rhombohedral CdAl4 [R-3m, No. 166]
functional: SevenNet-0 (machine-learned potential)
remark: without LO-TO splitting
highest zone-center phonon: 262 cm⁻¹

Co2AgCu [Cm]
functional: EAM (force field)
remark: without LO-TO splitting
highest zone-center phonon: 261 cm⁻¹